Calculated properties

crystal & symmetry & case & functional & remark & result \\
\hline
In$_2$AlAs$_2$Sb & P3m1 & - & DFT (PBEsol) & - & lowest zone-centre optic mode frequency (negative when imaginary) 35.37 cm⁻¹ \\
SrCdAlSi2 & P3m1 & - & PET-OMat-S (machine-learned potential) & - & Voigt–Reuss–Hill shear modulus 16.26 GPa; VRH-averaged elastic modulus E 43.60 GPa; single-crystal elastic constant C11 70.61 GPa; single-crystal elastic constant C12 31.34 GPa; single-crystal elastic constant C13 37.00 GPa; single-crystal elastic constant C33 58.29 GPa \\
WMoS$_4$ & P$\bar{6}$m2 & neutral Li$_\text{i}$, 24-atom cell, from the pure elements & DFT (LDA) & doubtful: it includes the strain energy of another functional's geometry & defect formation energy -0.5 eV \\
In$_4$Br$_3$Cl & Cm & - & DFT (PBE) & - & CBM effective mass 0.27 m₀ \\